First-principles data

| Formula | Symmetry | Theory | Result |
|---|---|---|---|
| TiCuNi3Al | No. 38 | SOGGA | volume 11.8 Å³ per atom |
| Au5Si | No. 12 | r2SCAN | volume 17.8 Å³ per atom |
| TaAg5 | No. 12 | PBEsol | Debye temperature (elastic) 257.1 K |
| Fe5PtPd3Ni | No. 99 | r2SCAN | DOS within ~0.2 eV of E_F 0.610 states/eV per atom; spin polarization near the Fermi level -56.14 %; maximum local spin moment 3.141 μ_B |